{"formula": "CuAu-ordered Ga0.5Al0.5As", "sg": "P-4m2", "case": "interstitial Na, ordered alloy", "xc": "r2SCAN", "remark": "this charge state isn't settled", "r_min(Na–As), charge state q = -1 [angstrom]": 2.66}